Calculated properties

Q: What does optB86b-vdW on r²SCAN geometries give for Ag in solid solution in cubic RuTi (Pm3̄m, No. 221) (chemical potentials bounded by the elemental phases or spontaneous vacancy formation, competing compounds not considered) (remark: the same calculation in r2SCAN missed its lab check; this route is in doubt)?
A: The equilibrium activation energy of diffusion by Ru vacancies, from its most stable site (Ru-rich) is 7.87 eV and the equilibrium activation energy of diffusion by Ru vacancies, from its most stable site (Ti-rich) is 4.86 eV.

Task: estimate the DFT-r2SCAN result for dissolved La in RuAl (Pm-3m) (rich limits set by the pure elements or spontaneous vacancies, ignoring other compounds) (remark: this method missed its lab check; this route is in doubt).
Answer: equilibrium activation energy of diffusion by Ru vacancies, from its most stable site (Ru-rich) 5.04 eV, equilibrium activation energy of diffusion by Al vacancies, from its most stable site (Ru-rich) 5.29 eV, equilibrium activation energy of diffusion by Ru vacancies, from its most stable site (Al-rich) 2.27 eV and equilibrium activation energy of diffusion by Al vacancies, from its most stable site (Al-rich) 8.22 eV